{"formula": "underdense amorphous InGaZnO4 of density 5.24 g/cm³", "case": "Zn atom (bonded to 4 O; 3.01 Å from the defect) at interstitial H (charge -1; as H on metal; nearest metals In at 1.7 Å, Ga at 2.7 Å, Zn at 3.0 Å, Zn at 3.3 Å and Ga at 3.5 Å)", "xc": "HSE06 on r²SCAN geometries", "remark": "such values missed their lab check; a learned potential made the glass; usually not the lowest form at this charge", "zinc-67 quadrupolar coupling C_Q [MHz]": -23.5}